At the optB88-vdW//rev-vdW-DF2 level, the reaction Al(CH3CH(CH2)CH3)3Cl* + Rh(PF3)2* → Al(CH3CH(CH2)CH3)2Cl* + Rh(CH3CH(CH2)CH3)(PF3)2* on Al/Rh-terminated RhAl(110) (remark: this method puts whole depositions too far uphill; an adsorbate has partly split) shows a ΔE of reaction with adsorbates at infinite separation of -0.46 eV.
According to optB88-vdW on rev-vdW-DF2 geometries, an ordered monolayer of the carboxylic acid C12H24O3 (R-COOH → RCOO* + H*, R = 11-hydroxyundecyl, H* on a surface anion) on Al₂O₃(0001) (α phase, clean surface) (molecular coverage 5.11 nm⁻², 1 per periodic cell) (remark: this kind of calculation missed its lab check; such changes were mostly too negative) has a ΔWF upon coating (vacuum-level offset, band bending not included) of -1.20 eV.
According to scalar-relativistic MP2, the B + Sr system (two neutral atoms in free space) (lowest-lying state found, central collision (b = 0), energy in the centre-of-mass frame) (remark: not checked against measurements) has a closest-approach distance at 1 eV of 1.958 Å, a closest-approach distance at 3 eV of 1.748 Å, a closest-approach distance at 10 eV of 1.374 Å, a closest-approach distance at 30 eV of 1.089 Å, a closest-approach distance at 100 eV of 0.817 Å and a closest-approach distance at 300 eV of 0.576 Å.
At the r2SCAN level, P42/nmc tetragonal Hf₀.₅Zr₀.₅O₂ containing 6.25% lutetium and 6.25% tantalum on the metal sites (zero external stress, random alloy modelled by one Hf₁₄Zr₁₄Lu₂Ta₂O₆₄ SQS) (remark: not checked against measurements) shows a short lattice constant of the pseudocubic cell of 5.081 Å, a middle pseudocubic lattice parameter of 5.086 Å and a longest pseudocubic lattice parameter of 5.222 Å.
According to r²SCAN + T-matrix and Boltzmann transport, Pt on the Mg site (Pt_Mg) in MgO (space group #225) (neutral charge state, spin magnetic moment 2 μB) (remark: this method missed its lab check; leaves out scattering by the defect's spin or reorientation) has a critical defect density nc for a 10% loss of lattice thermal conductivity (LTC) at 300 K of 1.7e+19 cm⁻³ and a critical defect density nc for a 50% loss of lattice thermal conductivity (LTC) at 300 K of 2.9e+20 cm⁻³.
According to LAK on r²SCAN geometries, a Zn atom (bonded to 3 O; to 4 O without the defect; 1.83 Å from the defect) at an O vacancy (charge 0; the missing O was bonded to 2 In and 2 Zn; nearest metals In at 1.6 Å, Zn at 1.8 Å, Zn at 2.1 Å, In at 2.3 Å and Ga at 3.7 Å) in non-crystalline In–Ga–Zn oxide with [In]:[Ga]:[Zn] = 5:1:6 (remark: such values missed their lab check; a learned potential made the glass; the sign means little, as η is near 1) has a ⁶⁷Zn quadrupole coupling constant (C_Q) of 27.4 MHz.
At the rev-vdW-DF2 with HSE06 band edges level, B on the Zr site (B_Zr) in monoclinic O₂Zr (atoms exchanged with reservoirs of the pure elements) (remark: not checked against measurements) shows a formation energy ΔEf with the Fermi level at the center of the bandgap of 5.28 eV and a defect charge state q (EF at midgap) of -1 e.
At the transition-state theory on HSE06-D3(BJ)//r²SCAN+rVV10 level, the reaction N-H* + Ru(EtCp)(NC4H4) → N-Ru(NC4H4)* + EtCpH (Ru(EtCp)(NC4H4) = (ethylcyclopentadienyl)(pyrrolyl)ruthenium) on amorphous Si3N4 with 4.3 NH2 and 4.3 NH per nm² (1.16 nm² cell, gas at 10 Pa) (remark: r2SCAN+rVV10 missed its lab check on sticking probabilities; its edge-sharing tetrahedra may be unusually reactive; one patch of a glass that a learned potential made; the slab has a lower form; with estimated vibrations) shows a log10 of the forward rate constant from the adsorbed state (s⁻¹) at 250 °C of -8.3.
According to LAK on r²SCAN geometries, an O atom (bonded to 1 In, 1 Ga and 1 Zn; 2.98 Å from the defect) at an O vacancy holding one H (charge -1; as H on metal; the missing O was bonded to 1 In, 2 Ga and 1 Zn; nearest metals Ga at 1.6 Å, In at 1.8 Å, Ga at 2.1 Å, Zn at 2.6 Å and Zn at 3.6 Å) in non-crystalline In–Ga–Zn oxide with [In]:[Ga]:[Zn] = 1:2:1 (remark: such values missed their lab check; a learned potential made the glass; metals trap two of the electrons, and in HSE06 such forms are almost never as stable as charge +1) has an oxygen-17 quadrupolar coupling C_Q of 4.48 MHz.
According to B2GP-PLYP-D3(BJ)//ωB97X-D3(BJ), the gas-phase electron-impact dissociative ionization CrOBr + e⁻ → O⁺ + CrBr + 2e⁻ (remark: not checked against measurements; spin-contaminated) has a thermochemical onset at 0 K of 18.10 eV.
According to ωB97M-V without VV10//ωB97X-D3(BJ), gaseous Ta(NMe2)2 (name: bis(dimethylamido)tantalum) has a magnitude of the dipole moment of 0.68 D.
According to HSE06-D3//r²SCAN+rVV10, octafluorocyclobutane adsorbed on Si(100)-(2×1), with one Cl on each dimer atom (molecularly adsorbed at 0.85 per nm²) (remark: not checked against measurements) has an adsorbate binding energy Eb (more negative = stronger binding) of -0.19 eV.
According to rev-vdW-DF2, solid Al(PMe3)Cl3 (molecular solid, P21/m, 2 f.u. per primitive cell) (remark: this method missed its lab check on differences between like compounds; melting and decomposition are ignored; this method overstates metal-organics' vapor pressures, on average over tenfold; this functional's sublimation energies depend on the pseudopotentials) has a log10 of the 25 °C saturation vapor pressure in Pa of -2.5, a log10 of the 75 °C saturation vapor pressure in Pa of 0.1, a log10 of the 125 °C saturation vapor pressure in Pa of 2.0, a log10 of the 175 °C saturation vapor pressure in Pa of 3.5 and a sublimation temperature at 1 Torr vapor pressure of 401 K.
According to r2SCAN, the (310) surface of Ir (space group Fm-3m) (15.8 Å slab, relaxed in the 1×1 cell, cut between atomic planes 0.61 Å apart, for the Ir atom 1.60 Å below the outermost atom) has an outward displacement from the ideal bulk position of 0.04 Å, an in-plane displacement from the bulk position of 0.01 Å, a net Bader charge of 0.04 e and a d_min(Ir-Ir) of 2.583 Å.
According to r2SCAN, a Ga atom (neighbours O at 1.85, 1.87, 1.89 and 1.90 Å; nearest metal In at 3.01 Å) in amorphous In-Ga-Zn oxide (In:Ga:Zn = 3:2:1) (defect-free, quenched sample 2) (remark: not checked against measurements; a learned potential made the glass) has an initial-state ΔBE(Ga 1s) vs. the Ga mean in the defect-free film of 0.77 eV.
At the r²SCAN+rVV10 level, a 5-layer stack of WS2 in AbA BaB AcA CbC BcB stacking (sites lettered from the bottom, anions in capitals) (remark: not checked against measurements) shows a V_5 − V_4 (mean electrostatic potential at each layer's atoms, layers numbered from the bottom) of -7.5 mV and an upward e⁻ transfer (layer 4 → layer 5) of 0.05 ×10¹² cm⁻².
According to PBE0-D3(BJ)//ωB97X-D3(BJ), the gas-phase dissociative ionization e⁻ + nPrCOOH → CH2C(O)OH + C2H5⁺ + 2 e⁻ (parent molecule: butyric acid) has a thermochemical onset at 0 K of 11.64 eV.
At the ωB97M-V without VV10//ωB97X-D3(BJ) level, gaseous GeF2Br2 (name: dibromodifluorogermane) (remark: not checked against measurements) shows a mean static electronic polarisability of 10.5 Å3.
According to r2SCAN, Zr on Y's site in cubic Y2O3 (space group Ia-3) (on the 8a site with 6 O neighbours at a mean 2.28 Å) has a number of unpaired electrons in the +1 charge state of 0.0 and a number of unpaired electrons in the 0 charge state of 1.
According to r²SCAN+rVV10, wz-AlN:Zn,Ti with 8.33% Zn and 8.33% Ti as percentages of all cation sites ((0001) film, 0% biaxial strain, one Al₄₀Zn₄Ti₄N₄₈ SQS) has an effective coordination number of N of 3.9 and a mean bond length around N of 1.900 Å.
At the harmonic transition-state theory on r²SCAN+rVV10//rev-vdW-DF2 level, chlorine loss from adsorbed MoCl₂ (MoCl₂* → MoCl* + Cl*) on the Mo/Si-terminated (110) slab of tetragonal MoSi₂ (remark: the same calculation in rev-vdW-DF2 missed its lab check on barriers) shows a 200 °C forward rate constant, log10(k/s⁻¹) of 0.7, a 300 °C forward rate constant, log10(k/s⁻¹) of 2.8, a 400 °C forward rate constant, log10(k/s⁻¹) of 4.3 and a log10 of the reverse reaction rate per site in s⁻¹ at unit coverages and 300 °C of 10.1.
At the HSE06 level, interstitial H next to interstitial H in wurtzite AlN (space group P63mc) (charge -1, spin 1/2, about C3v symmetry) (remark: this charge is never the stable one) shows a net spin magnetization summed over all Al sites of 0.06 electrons, a net spin magnetization summed over all H sites of 0.51 electrons and a net spin magnetization summed over all N sites of 0.42 electrons.
According to HSE06 ΔSCF on r²SCAN+rVV10 geometries, a surface In atom (bonded to 5 O and F; 1.3 Å below the surface's top heavy atom; one of 3 alike) of fluorinated bixbyite In₂O₃(111) surface (3.4 bridging F/nm²) (remark: its lab check passed, but had no case like this) has an In 3d5/2 binding energy shift relative to the substrate peak of 0.30 eV.
According to transition-state theory on HSE06-D3(BJ)//r²SCAN+rVV10, the reaction CH3* + H* → CH4(g) (recombinative desorption) at two neighbouring top atoms (B-CH3 and Ga-H) on H-passivated GaN(0001), except at the reaction site (H-covered to 0.75 monolayer, 1.05 nm² periodic surface cell) (remark: r2SCAN+rVV10 missed its lab check on barriers) has a common logarithm of the rate constant in s⁻¹ for going from an intermediate over the barrier at 700 °C of 0.8, a common logarithm of the rate constant in s⁻¹ for going from an intermediate over the barrier at 900 °C of 3.0 and a common logarithm of the rate constant in s⁻¹ for going from an intermediate over the barrier at 1100 °C of 4.5.
According to TASK on r²SCAN geometries, InGaZnO₄:W (R3m, 11.1% substitution on the Zn site, [W] = 1.4×10²¹ cm⁻³) (gallium and zinc occupying different crystal layers, neutral dopant superlattice, r2SCAN cell parameters of the undoped host, site symmetry m (Cs), SOC excluded) (remark: the same calculation in HSE06 missed its lab check) has a calculated band-gap change ΔEg for jellium electron doping of the pure host to the same carrier concentration of -0.052 eV, an absorption-edge blueshift for the pristine host with as many added electrons and a uniform compensating background of 1.766 eV, an electron effective mass from the plasma frequency (undoped host in jellium, same n) of 0.623 m₀ and an unscreened plasma frequency of the undoped host with the same number of electrons in a jellium background of 2.46 eV.
At the ωB97M-V/SMD//B3LYP-D4 level, the Zr-O bond-breaking reaction in wet etching of Zr silicate by aqueous HF (cluster model Zr(OH)₃-OSi(OH)₃) (pathway with the entering group first bound to the metal, at 1 M etchant with 3 more explicit waters) (remark: this method missed its lab check; includes the metal's uptake of water; the metal may hold too few waters; forms with a further bridge, which can be much lower, were left out) shows a Gibbs free energy of the product complex relative to the separated reactants at 25 °C of -58.5 kJ mol⁻¹.
At the rev-vdW-DF2//r²SCAN+rVV10 level, the reaction [CH3O3S]* + Ru(tmm)(CO)3 → [CH3O3S]Ru(tmm)(CO)2* + CO (Ru(tmm)(CO)3 = tricarbonyl(trimethylenemethane)ruthenium) at a full inhibitor layer of methanesulfonic acid (bound by MeSO3H → CH3SO3* + ½ H2; 5.7 per nm²) on bare Ru(0001) (1.57 nm² cell) (remark: not checked against measurements; an unconfirmed saddle) shows a transition-state level, with the zero of energy at the separated reactants of 1.27 eV and an activation energy from the adsorbed state of 1.60 eV.
According to PBE0-D3(BJ), the gas-phase reaction Ba(NEtMe)2 → BaH(NEtMe) + MeN=CHMe (remark: not checked against measurements; the saddle lies below the separated products) has an enthalpy of activation at 298 K (one step) of 97.6 kJ mol⁻¹ and a one-step entropy change on activation at 298 K and 1 bar of 3 J/(mol K).
According to LDA, wurtzite GaN with 41.7% Er on the cation sublattice (zero external stress, random alloy modelled by one Ga₂₈Er₂₀N₄₈ SQS) (remark: not checked against measurements) has an a of 3.405 Å and a lattice parameter c of 5.261 Å.
At the r²SCAN-D4//ωB97X-D3(BJ) level, electron-impact dissociative attachment of SbCl₂I gas forming SbCl₂ and I⁻ (remark: not checked against measurements) shows a thermochemical onset at 0 K of -0.84 eV.
At the PBEsol (partly with r²SCAN force constants) + T-matrix and Boltzmann transport level, Na on the Ga site (Na_Ga) in 3C-GaP (charge -2, defect conc. 1E20 cm-3, w/o free-carrier scattering) (remark: the same calculation in r2SCAN missed its lab check on dopants that give free carriers; the defect's scattering is probably a little low) shows a ⟨τph-def⁻¹⟩ at 0.5 THz of 0.089 ns⁻¹, a ⟨τph-def⁻¹⟩ at 1 THz of 2.0 ns⁻¹, a ⟨τph-def⁻¹⟩ at 1.5 THz of 43 ns⁻¹, a ⟨τph-def⁻¹⟩ at 2 THz of 110 ns⁻¹ and a ⟨τph-def⁻¹⟩ at 3 THz of 69 ns⁻¹.
At the RPBE//r²SCAN+rVV10 level, the etch reaction ZrF4(s) + Htfac(g) → ZrF3(tfac)(g) + HF(g) (tfac = trifluoroacetylacetonate) of bulk ZrF4 (space group C2/c) (remark: only r2SCAN+rVV10 has a lab check's verdict) shows a ΔE_overall per atom removed of 0.59 eV.